Simulation summary

When Ti3SnO8 in C2/m (+1.2% biaxial strain in the (001) plane) is calculated with LDA, the hole effective mass (harmonic mean over directions) is 2.277 mₑ, the strain energy Es is 2.649 meV atom⁻¹ and the average in-plane stress (tensile positive) is 3.587 GPa.
When yttrium tantalate (YTaO4) in P-4m2 is calculated with GGA-PBEsol (remark: doubtful), the hole effective mass (harmonic mean over directions) is 1.285 mₑ.
When Ag6Cr2O8BrCl in P4mm is calculated with LDA (remark: doubtful), the hole effective mass (harmonic mean over directions) is 0.979 mₑ.
When Al2B4N3As3 in Amm2 (keeping the Al2B4N3P3 lattice) is calculated with r2SCAN+rVV10, the hole effective mass (harmonic mean over directions) is 0.521 mₑ.
We ran GGA-PBEsol on ordered Cd0.375Zn0.625S in P3m1 and found that its hole effective mass (harmonic mean over directions) is 0.528 mₑ.
We ran LDA on MgScGaO4 in R3m (-1.6% biaxial strain in the (0001) plane) (remark: doubtful) and found that its hole effective mass (harmonic mean over directions) is 1.462 mₑ.
We ran GGA-PBEsol on CdSn2O3 in C2/m (+2.4% axial strain along [010] at fixed cross-section) and found that its hole effective mass (harmonic mean over directions) is 1.532 mₑ.
We ran GGA-PBE on Pb2SnTiO6 in Pmm2 (remark: doubtful) and found that its hole effective mass (harmonic mean over directions) is 0.693 mₑ.
We ran r2SCAN+D3(BJ) on Ga4Te2SeS in P3m1 and found that its hole effective mass (harmonic mean over directions) is 0.291 mₑ.
We ran LDA on defect chalcopyrite zinc thiogallate and found that its hole effective mass (harmonic mean over directions) is 0.390 mₑ.
We ran rev-vdW-DF2 on SbFeO3 in P4mm (remark: doubtful) and found that its hole effective mass (harmonic mean over directions) is 2.574 mₑ.
We ran GGA-PBEsol on sodium antimonate (NaSbO3) in Cmcm and found that its hole effective mass (harmonic mean over directions) is 1.493 mₑ and its total energy with respect to the Pnma structure is 12.19 meV atom⁻¹.